DFT results

r2SCAN+rVV10 with HSE06 band edges predicts that a film of Rh(001) on Li3PO4(110) has a barrier height ΦBn of 4.81 eV.